Calculated properties

Formula; System; Method; Shortest Hf–O bond length [Å]; Longest Hf-O bond distance [Å]; Hf–O bond length to the adsorbate [Å]
hydroxylated (001) face of monoclinic-phase HfO2 bearing 7.6 bridging OH groups per square nanometer; "surface Hf atom (bonded to 6 O, and to O of the adsorbate; 1.1 Å below the adsorbate-free surface's top heavy atom) beside intact adsorbed iPrOH, surface coverage 0.95 nm⁻²"; r2SCAN+rVV10; 1.98; 2.25; 2.34